First-principles data

- atomic hydrogen incorporated interstitially just below the (0001)-oriented Ru surface, 1.7 H atoms/nm², most stable site up to 2.15 Å deep: rev-vdW-DF2 (remark: this method missed its lab check on pure metals) absorption energy of H relative to ½ H₂(g) (negative = exothermic) 0.46 eV, E_rel with respect to H_ads 1.07 eV
- subsurface interstitial B under the Al/Sc-terminated Al3Sc(111) surface, 1.1 B atoms/nm², most stable site 2.15 to 4.3 Å deep: r²SCAN+rVV10 on rescaled rev-vdW-DF2 geometries (remark: the same calculation in rev-vdW-DF2 missed its lab check on pure metals; a host atom moved far off its site) B absorption energy E_abs referenced to gas-phase BH₃ − 3/2 H₂ (negative values are exothermic) 0.09 eV, E_rel with respect to B_ads 0.53 eV
- subsurface interstitial Cl under the Si-terminated tetragonal WSi2(112) surface, 1.2 Cl atoms/nm², most stable site 2.15 to 4.3 Å deep: RPBE on rescaled rev-vdW-DF2 geometries (remark: the same calculation in rev-vdW-DF2 missed its lab check on pure metals; metastable, as a structure with a displaced host atom lies lower) absorption energy of chlorine with respect to gaseous HCl minus half a molecule of H₂ (negative values are exothermic) 8.61 eV, E_rel with respect to Cl_ads 9.92 eV
- atomic carbon incorporated interstitially just below the (110)-oriented W surface, 1.8 C atoms/nm², most stable site 2.15 to 4.3 Å deep: BEEF-vdW on rescaled rev-vdW-DF2 geometries (remark: the same calculation in rev-vdW-DF2 missed its lab check on pure metals) E_abs(C) relative to gas-phase CH₄ minus 2 H₂ (negative = energetically favorable) 2.99 eV, E_rel with respect to C_ads 2.10 eV
- interstitial O in the subsurface of Si-terminated CoSi₂(111), 2.0 O atoms/nm², most stable site 2.58 to 5.16 Å deep: r²SCAN+rVV10 on rescaled rev-vdW-DF2 geometries (remark: the same calculation in rev-vdW-DF2 missed its lab check on pure metals; the thin clean slab is slightly more stable with its upper planes slid) O absorption energy relative to H₂O(g) − H₂(g) (negative if exothermic) 1.22 eV, E_rel with respect to O_ads 1.36 eV
- subsurface interstitial C under the Al/Ni-terminated NiAl(110) surface, 1.4 C atoms/nm², most stable site 2.15 to 4.3 Å deep: RPBE on rescaled rev-vdW-DF2 geometries (remark: the same calculation in rev-vdW-DF2 missed its lab check on pure metals; a whole plane shifted sideways, so it may depend on the slab's size) E_abs(C) relative to gas-phase CH₄ minus 2 H₂ (negative = energetically favorable) 4.10 eV, E_rel with respect to C_ads 1.70 eV
- interstitial O in the subsurface of Al-terminated Al₃Ti(110), 1.4 O atoms/nm², most stable site up to 2.15 Å deep: rev-vdW-DF2 (remark: this method missed its lab check on pure metals) O absorption energy relative to H₂O(g) − H₂(g) (negative if exothermic) -0.65 eV, E_rel with respect to O_ads 1.33 eV
- interstitial P in the subsurface of Al-terminated Al₃Ta(110), 1.4 P atoms/nm², most stable site 2.15 to 5 Å deep: r²SCAN+rVV10 on rescaled rev-vdW-DF2 geometries (remark: the same calculation in rev-vdW-DF2 missed its lab check on pure metals; metastable, as a structure with a displaced host atom lies over 1 eV lower) P absorption energy E_abs referenced to gas-phase PH₃ − 3/2 H₂ (negative values are exothermic) 4.01 eV, E_rel with respect to P_ads 4.76 eV
- interstitial C in the subsurface of Si-terminated Mo₃Si(110), 1.5 C atoms/nm², most stable site up to 2.15 Å deep: RPBE on rescaled rev-vdW-DF2 geometries (remark: the same calculation in rev-vdW-DF2 missed its lab check on pure metals) E_abs(C) relative to gas-phase CH₄ minus 2 H₂ (negative = energetically favorable) 2.85 eV, E_rel with respect to C_ads 0.15 eV
- interstitial N atom beneath the C54-TiSi₂(111) surface with Si termination, axes a < b < c, 1.5 N atoms/nm², most stable site 2.15 to 4.3 Å deep: BEEF-vdW on rescaled rev-vdW-DF2 geometries (remark: the same calculation in rev-vdW-DF2 missed its lab check on pure metals; the clean surface is partly reconstructed) N absorption energy E_abs referenced to gas-phase NH₃ − 3/2 H₂ (negative values are exothermic) 1.43 eV, E_rel with respect to N_ads 1.69 eV
- P at a subsurface interstitial site of the Al/Ir-terminated IrAl(110) surface, 2.0 P atoms/nm², most stable site 2.15 to 4.3 Å deep: BEEF-vdW on rescaled rev-vdW-DF2 geometries (remark: the same calculation in rev-vdW-DF2 missed its lab check on pure metals; a whole plane shifted sideways, so it may depend on the slab's size; metastable, as a structure with a displaced host atom lies lower) P absorption energy E_abs referenced to gas-phase PH₃ − 3/2 H₂ (negative values are exothermic) 4.95 eV, E_rel with respect to P_ads 5.88 eV
- subsurface interstitial S under the Al-terminated RuAl(100) surface, 1.4 S atoms/nm², most stable site up to 2.15 Å deep: r²SCAN+rVV10 on rescaled rev-vdW-DF2 geometries (remark: the same calculation in rev-vdW-DF2 missed its lab check on pure metals; a host atom moved far off its site; metastable, as a structure with a displaced host atom lies over 1 eV lower) S absorption energy relative to H₂S(g) − H₂(g) (negative if exothermic) 2.55 eV, E_rel with respect to S_ads 4.45 eV
- subsurface interstitial C under the Si-terminated IrSi(011) surface, axes b < a < c, 1.3 C atoms/nm², most stable site up to 2.15 Å deep: BEEF-vdW on rescaled rev-vdW-DF2 geometries (remark: the same calculation in rev-vdW-DF2 missed its lab check on pure metals; a whole plane shifted sideways, so it may depend on the slab's size) E_abs(C) relative to gas-phase CH₄ minus 2 H₂ (negative = energetically favorable) 3.64 eV, E_rel with respect to C_ads 0.83 eV
- interstitial H in the subsurface of Si-terminated PtSi(011), axes b < a < c, 1.3 H atoms/nm², most stable site up to 2.37 Å deep: r²SCAN+rVV10 on rescaled rev-vdW-DF2 geometries (remark: the same calculation in rev-vdW-DF2 missed its lab check on pure metals; a host atom moved far off its site) absorption energy of H relative to ½ H₂(g) (negative = exothermic) 0.83 eV
- subsurface interstitial B under the Cu(111) surface, 2.0 B atoms/nm², most stable site up to 2.15 Å deep: rev-vdW-DF2 (remark: this method missed its lab check on pure metals) B absorption energy E_abs referenced to gas-phase BH₃ − 3/2 H₂ (negative values are exothermic) 0.31 eV, E_rel with respect to B_ads -0.66 eV
- subsurface interstitial P under the Al-terminated γ-TiAl(110) surface, indices of the four-atom cell, 1.5 P atoms/nm², most stable site 2.15 to 5 Å deep: RPBE on rescaled rev-vdW-DF2 geometries (remark: the same calculation in rev-vdW-DF2 missed its lab check on pure metals; metastable, as a structure with a displaced host atom lies over 1 eV lower) P absorption energy E_abs referenced to gas-phase PH₃ − 3/2 H₂ (negative values are exothermic) 1.25 eV, E_rel with respect to P_ads 2.38 eV
- atomic sulfur incorporated interstitially just below the (111)-oriented Al surface, 2.0 S atoms/nm², most stable site 2.15 to 4.3 Å deep: r²SCAN+rVV10 on rescaled rev-vdW-DF2 geometries (remark: the same calculation in rev-vdW-DF2 missed its lab check on pure metals; a host atom moved far off its site) S absorption energy relative to H₂S(g) − H₂(g) (negative if exothermic) 1.85 eV, E_rel with respect to S_ads 3.74 eV
- atomic nitrogen incorporated interstitially just below the (100)-oriented Rh surface, 1.7 N atoms/nm², most stable site up to 2.15 Å deep: RPBE on rescaled rev-vdW-DF2 geometries (remark: the same calculation in rev-vdW-DF2 missed its lab check on pure metals) N absorption energy E_abs referenced to gas-phase NH₃ − 3/2 H₂ (negative values are exothermic) 2.21 eV, E_rel with respect to N_ads 1.50 eV
- subsurface interstitial O under the Al-terminated θ-CuAl2(001) surface, 1.4 O atoms/nm², most stable site 2.15 to 5 Å deep: rev-vdW-DF2 (remark: this method missed its lab check on pure metals) O absorption energy relative to H₂O(g) − H₂(g) (negative if exothermic) -1.42 eV, E_rel with respect to O_ads 0.69 eV
- subsurface interstitial H under the Sc-terminated ScSi(010) surface, axes c < a < b, 1.7 H atoms/nm², most stable site 2.15 to 4.3 Å deep: BEEF-vdW on rescaled rev-vdW-DF2 geometries (remark: the same calculation in rev-vdW-DF2 missed its lab check on pure metals) absorption energy of H relative to ½ H₂(g) (negative = exothermic) -0.03 eV, E_rel with respect to H_ads 0.22 eV
- subsurface interstitial N under the stepped Ir(211) surface, 1.4 N atoms/nm², most stable site up to 2.15 Å deep: r²SCAN+rVV10 on rescaled rev-vdW-DF2 geometries (remark: the same calculation in rev-vdW-DF2 missed its lab check on pure metals) N absorption energy E_abs referenced to gas-phase NH₃ − 3/2 H₂ (negative values are exothermic) 2.60 eV, E_rel with respect to N_ads 2.34 eV
- atomic boron incorporated interstitially just below the (111)-oriented Pt surface, 2.1 B atoms/nm², most stable site up to 2.15 Å deep: RPBE on rescaled rev-vdW-DF2 geometries (remark: the same calculation in rev-vdW-DF2 missed its lab check on pure metals) B absorption energy E_abs referenced to gas-phase BH₃ − 3/2 H₂ (negative values are exothermic) -1.91 eV, E_rel with respect to B_ads -0.55 eV
- atomic oxygen incorporated interstitially just below the (100)-oriented Pd surface, 1.6 O atoms/nm², most stable site up to 2.15 Å deep: rev-vdW-DF2 (remark: this method missed its lab check on pure metals) O absorption energy relative to H₂O(g) − H₂(g) (negative if exothermic) 2.22 eV, E_rel with respect to O_ads 1.29 eV
- interstitial Cl in the subsurface of Si-terminated tetragonal MoSi₂(112), 1.2 Cl atoms/nm², most stable site up to 2.15 Å deep: rev-vdW-DF2 (remark: this method missed its lab check on pure metals; a host atom moved far off its site; metastable, as a structure with a displaced host atom lies over 1 eV lower) absorption energy of chlorine with respect to gaseous HCl minus half a molecule of H₂ (negative values are exothermic) 6.61 eV, E_rel with respect to Cl_ads 8.12 eV